Crystal & Symmetry & Theory & E_form [eV per atom] & experiment \\
\hline
UB4 & P4/mbm & B3LYP & -0.6 & formation enthalpy = -0.50909 eV/atom (298 K) \\